LiTaO₂ (space group P6₃/mmc); sX-LDA; theoretical band gap: 2.34 eV
Zn₂SiO₄ (space group I4̄2m), under uniaxial strain of +1% in the [001] direction, other dimensions fixed; PBE0; theoretical band gap: 5.27 eV; vs measured: unstrained Zn2SiO4 (willemite, R-3): band gap 5.4 eV
CoPdPt₂Ni₄Ge₂Si₂ (space group I4mm); HSEsol; theoretical band gap: 0.00 eV
Ba₂LiAuAs₂ (space group P6̄m2); r2SCAN+rVV10; theoretical band gap: 0.00 eV
NaTaN₂ (space group R3̄m); DFT (LDA); theoretical band gap: 1.25 eV
zinc-blende MgSe (space group F-43m), +3% biaxial strain in the (001) plane; RS-DDH; theoretical band gap: 3.97 eV; vs measured: unstrained MgSe (zinc blende, F-43m): band gap 4.05 eV (300 K)
Mg2V4CN (space group P-3m1); DFT-PBEsol; theoretical band gap: 0.00 eV
Rb2NaInI4 (space group P2/m); GW (G₀W₀@r2SCAN); theoretical band gap: 4.58 eV